At the GGA-PBEsol level, RuPtO4 (Cmmm) ((001) biaxial strain, ε_∥ = +2.4%, ε_⊥ = 0) shows a lowest q = 0 optical phonon frequency ν_opt (minus sign if imaginary) of 108.7 cm⁻¹. According to r²SCAN, stannite Cu2HgGeS4 (I-42m) (+0.5% biaxial strain in the (110) plane) has a strain energy per atom of 0.418 meV atom⁻¹ and an average in-plane normal stress (+ tensile, − compressive) of 0.670 GPa. According to rev-vdW-DF2, Sc3AlO (P63/mmc) has a D(E) averaged from about 0.2 eV below to about 0.2 eV above E_F of 1.062 states/eV per atom. According to HSE, MgTi2Pt3 (P4/mmm) has a cell volume per atom of 15 A^3/atom.